DFT results

1. YZn11Al (space group C2/m, #12): r2SCAN meta-GGA Zn–Zn nearest-neighbor distance 2.53 Å, minimum Zn–Al interatomic distance 2.58 Å, minimum Y–Zn interatomic distance 3.10 Å